Calculated properties

Crystal	Case	Functional	Defect bond length d_O-Si from a single-k-point calculation in the 72-site supercell [angstrom]
alpha-quartz O2Si	As–O complex (As(Si)–O(i)), charge -1, C1 symmetry	RPBE at r2SCAN's lattice	1.698